Calculated properties

rev-vdW-DF2 predicts that Pt_Ti in TiSi2(111) (C54 phase, Si-terminated, site depth 1.0 Å) (unit cell with a < b < c) (remark: the clean surface is partly reconstructed) has a vertical position of Pt above the clean surface's outermost atoms of -1.18 Å, a Pt displacement from the ideal lattice site of 0.24 Å, a shortest Pt–Si distance of 2.46 Å, an atoms-in-molecules (AIM) charge of platinum of -1.32 e and a maximum displacement of the host atoms of 0.25 Å.